Calculated properties

When vacancy-ordered double perovskite rubidium hexabromostannate is calculated with DFT (LDA) (remark: doubtful: it includes the strain energy of another functional's geometry), the energy of formation is -1.5 eV/atom.

When substitutional silicon on the arsenic site (site 4 of 6) in triclinic InGa2Al3As6 [P1, no. 1] (1 of 12 replaced) is calculated with revPBE+D3(BJ) (remark: doubtful: it includes the strain energy of another functional's geometry), the substitution energy is 1.6 eV.

We ran DFT (PBE) on the (100) facet of tetragonal GaAl2SbAs2 [I-4m2, no. 119] (slab thickness = 6.3 Å) and found that its ionization energy is 4.9 eV.

When the (100) facet of monoclinic CoCu2 [C2/m, no. 12] (slab thickness = 12.2 Å) is calculated with DFT (PBE), the work function is 4.9 eV.